1. tungsten rhodium boride (W₃RhB₃) (No. 63): DFT-r2SCAN absorption of a small sphere in water (400 to 700 nm) 12 μm²/μm³, absorption of a small sphere in water (700 to 1350 nm) 3.6 μm²/μm³
2. intermetallic Au₂RhIn (No. 119): DFT-r2SCAN absorption of a small sphere in water (400 to 700 nm) 16 μm²/μm³, absorption of a small sphere in water (700 to 1350 nm) 6.5 μm²/μm³
3. cobalt gallium germanide (Co₂GaGe₂) (No. 164): DFT-r2SCAN absorption of a small sphere in water (400 to 700 nm) 15 μm²/μm³, absorption of a small sphere in water (700 to 1350 nm) 5.1 μm²/μm³
4. chromium nickel germanide (Cr₂Ni₉Ge) (No. 123): DFT-r2SCAN absorption of a small sphere in water (400 to 700 nm) 12 μm²/μm³, absorption of a small sphere in water (700 to 1350 nm) 3.3 μm²/μm³
5. lanthanum nickel silicide (LaNiSi) (No. 194): DFT-r2SCAN absorption of a small sphere in water (400 to 700 nm) 24 μm²/μm³, absorption of a small sphere in water (700 to 1350 nm) 5.8 μm²/μm³
6. Pt2CuAg (R3m): DFT-r2SCAN absorption of a small sphere in water (400 to 700 nm) 19 μm²/μm³, absorption of a small sphere in water (700 to 1350 nm) 3.8 μm²/μm³
7. iridium cobalt silicide (Ir₂CoSi) (No. 63): DFT-r2SCAN absorption of a small sphere in water (400 to 700 nm) 13 μm²/μm³, absorption of a small sphere in water (700 to 1350 nm) 5.6 μm²/μm³
8. lanthanum indium germanide (LaInGe) (No. 156): DFT-r2SCAN absorption of a small sphere in water (400 to 700 nm) 11 μm²/μm³, absorption of a small sphere in water (700 to 1350 nm) 4.9 μm²/μm³